Calculated properties

Ge3(BO3)N3 (P63/m) (temperature: 300) was studied in Boltzmann equation in r2SCAN, where its orientation-averaged phonon thermal conductivity at 300 K from r²SCAN Boltzmann transport calculations equals 17.19 W m-1 K-1. Within Boltzmann equation in r2SCAN+rVV10, K2InSb2 (Pnma) (temperature: 300) is found to have an orientation-averaged phonon thermal conductivity at 300 K from r²SCAN Boltzmann transport calculations of 0.33 W m-1 K-1, a lattice contribution to the thermal conductivity along the least conducting axis at 300 K, calculated by solving the BTE with the r²SCAN functional of 0.30 W m-1 K-1, a κph anisotropy ratio (max/min, 300 K, r2SCAN-BTE) of 1.22, a mean phonon Γ/ω (r2SCAN+vdW, 300 K) of 4.6 % and an off-diagonal share of the phonon thermal conductivity at 300 K (r2SCAN including dispersion interactions) of 30 %. Within Boltzmann equation in r2SCAN+rVV10, LaYO2Te (P4/nmm) (temperature: 300) is found to have an orientation-averaged phonon thermal conductivity at 300 K from r²SCAN Boltzmann transport calculations of 6.17 W m-1 K-1. delafossite CuRhO2 (R-3m) (temperature: 300) was studied in Boltzmann equation in r2SCAN, where its orientation-averaged phonon thermal conductivity at 300 K from r²SCAN Boltzmann transport calculations equals 78.78 W m-1 K-1, its r2SCAN phonon thermal conductivity κph in the direction of poorest heat conduction at 300 K equals 77.50 W m-1 K-1, its κph anisotropy ratio (max/min, 300 K, r2SCAN-BTE) equals 1.02, its mean relative spectral width of the phonon modes at 300 K from Boltzmann transport theory at the r²SCAN level equals 0.5 % and its relative coherence contribution to the lattice thermal conductivity at 300 K (BTE, r2SCAN) equals 0.0 %. Within Boltzmann equation in r2SCAN, MgNb2O4 (Pmma) (temperature: 300) is found to have an orientation-averaged phonon thermal conductivity at 300 K from r²SCAN Boltzmann transport calculations of 25.32 W m-1 K-1. Within Boltzmann equation in r2SCAN, Nowotny–Juza LiCdAs (temperature: 300, grain: 50) is found to have an orientation-averaged phonon thermal conductivity at 300 K from r²SCAN Boltzmann transport calculations of 7.51 W m-1 K-1, a lattice contribution to the thermal conductivity along the least conducting axis at 300 K, calculated by solving the BTE with the r²SCAN functional of 7.51 W m-1 K-1, a κph anisotropy ratio (max/min, 300 K, r2SCAN-BTE) of 1.00, a mean relative spectral width of the phonon modes at 300 K from Boltzmann transport theory at the r²SCAN level of 3.0 %, a relative coherence contribution to the lattice thermal conductivity at 300 K (BTE, r2SCAN) of 1 % and a lattice contribution to the thermal conductivity κ_lat (300 K, 50 nm grains, r2SCAN) of 2.1 W m-1 K-1. Within Boltzmann equation in r2SCAN, AcPO4 (P6222) (temperature: 300) is found to have an orientation-averaged phonon thermal conductivity at 300 K from r²SCAN Boltzmann transport calculations of 3.73 W m-1 K-1. hexagonal Li2O2 (P63/mmc) (temperature: 300, grain: 5) was studied in Boltzmann equation in r2SCAN, where its orientation-averaged phonon thermal conductivity at 300 K from r²SCAN Boltzmann transport calculations equals 6.73 W m-1 K-1, its lattice contribution to the thermal conductivity along the least conducting axis at 300 K, calculated by solving the BTE with the r²SCAN functional equals 5.65 W m-1 K-1, its κph anisotropy ratio (max/min, 300 K, r2SCAN-BTE) equals 1.29, its mean relative spectral width of the phonon modes at 300 K from Boltzmann transport theory at the r²SCAN level equals 4.0 %, its relative coherence contribution to the lattice thermal conductivity at 300 K (BTE, r2SCAN) equals 8 % and its orientationally averaged lattice thermal conductivity κ_lat for 5 nm grains at 300 K from the Boltzmann transport equation with r2SCAN equals 3.37 W m-1 K-1.